Simulation summary

HISS gives a neutral scandium vacancy (V_{Sc}) in tetragonal strontium scandium bismuth sulfide Sr2Sc2Bi2S (#139) (periodic cell with 35 atoms) a density of states within about 0.4 eV of the Fermi energy of 0.571 states/eV per atom. r2SCAN gives tetragonal zirconium manganese germanide ZrMnGe2 (#129) (remark: doubtful: the run may have ended in a false, metastable or unconverged electronic or spin state) a density of states within about 0.4 eV of the Fermi energy of 0.469 states/eV per atom, a spin polarization around the Fermi energy of 0.95 % and a largest on-site spin moment of 2.821 μ_B. SG4 gives a substitutional yttrium impurity at the lanthanum site (Y_{La}) (next to 12 Al and 4 Ga) in tetragonal ordered LaGa0.5Al3.5 (#99) (1/8 substitution) a density of states within about 0.4 eV of the Fermi energy of 0.451 states/eV per atom. r2SCAN gives tetragonal Ir-Co-Pt compound IrCo2Pt (#129) a density of states within about 0.4 eV of the Fermi energy of 0.912 states/eV per atom, a spin polarization around the Fermi energy of -37.85 % and a largest on-site spin moment of 2.100 μ_B. OFR2 predicts that a substitutional yttrium impurity at the tin site (Y_{Sn}) in L12 SnNi3 (#221) (1/8 substitution) has a density of states within about 0.4 eV of the Fermi energy of 0.856 states/eV per atom. MS-PBEl predicts that a substitutional aluminum impurity at the iridium site (Al_{Ir}) in orthorhombic iridium molybdenum oxide IrMoO5 (#38) (1/4 substitution) (remark: doubtful) has a density of states within about 0.4 eV of the Fermi energy of 0.310 states/eV per atom. MS-B86bl predicts that Fe substituting for In (next to 2 In and 10 Sr) in Sr7In3O2 (P2/m) (1 in 6) has a density of states within about 0.4 eV of the Fermi energy of 0.470 states/eV per atom, a spin polarization around the Fermi energy of -5.13 %, a total spin moment per cell of 3.495 μ_B and a largest on-site spin moment of 2.983 μ_B. r2SCAN+rVV10 gives tetragonal Ta-W-Co compound Ta5W4Co (#123) a density of states within about 0.4 eV of the Fermi energy of 0.695 states/eV per atom.